Calculated properties

MgTe₂ in Pnnm
functional: DFT-PBE
density ρ: 4.99 g/cc
signed distance to the hull of all other phases (positive above): 44 meV atom⁻¹
cohesive energy (E_coh): 2.65 eV atom⁻¹

O₃Sc₂ in Pbcn
functional: DFT-PBE
density ρ: 3.98 g/cc
signed distance to the hull of all other phases (positive above): 77 meV atom⁻¹
cohesive energy (E_coh): 6.99 eV atom⁻¹
experimental value: O3Sc2 (Ia-3): density = 3.864 g/cm³ (powder, given as specific gravity), cohesive energy = 7.07 eV per atom (heats of formation)